aq. H2O2 oxidation of SiH(OH)2-GeH3 (Si-Ge bond, SiGe cluster model), 3 further explicit waters, etchant at 1 mol/L, multistep oxidation by ωB97M-V/SMD//B3LYP-D4 (remark: this method missed its lab check; the change with temperature is unreliable; ωB97M-V's barriers for Ge and SiGe are far above those from measured etch rates) -> Gibbs free energy of activation ΔG‡ at 80 °C for the greatest climb from the reactants or any previously reached minimum 106.2 kJ/mol, base-10 logarithm of the per-bond Eyring rate in s⁻¹ at 80 °C and an etchant concentration of 1 mol L⁻¹ -2.8
the aqueous conversion of [Fe(NH3)5(H2O)]²⁺ (octahedral, quintet) to [Fe(NH3)5(H2O)]²⁺ (octahedral, singlet) by r²SCAN-D4/SMD//B3LYP-D4 with no outer waters (remark: not checked against measurements) -> standard Gibbs energy change (ΔG°, 25 °C) 52.8 kJ/mol